DFT results

| Compound | Method | Remark | Thermodynamic energy threshold E_thr at 0 K [eV] |
|---|---|---|---|
| gas-phase dissociative ionization e⁻ + SnHEt2 → SnEt2⁺ + H + 2 e⁻ | CCSD(T)//ωB97X-D3(BJ) | not checked against measurements | 9.44 |
| gas-phase dissociative ionization e⁻ + Te(OH)(OEt) → Te(OEt) + OH⁺ + 2 e⁻ | B2GP-PLYP-D3(BJ)//ωB97X-D3(BJ) | not checked against measurements | 15.75 |
| the gas-phase dissociative ionization e⁻ + AlMe(NHMe) → AlMe⁺ + NHMe + 2 e⁻ | PBE0-D3(BJ)//ωB97X-D3(BJ) | not checked against measurements | 10.33 |
| gas-phase dissociative electron attachment e⁻ + ZrCl2(OtBu) → ZrCl2⁻ + OtBu | r²SCAN-D4//ωB97X-D3(BJ) | not checked against measurements | 3.92 |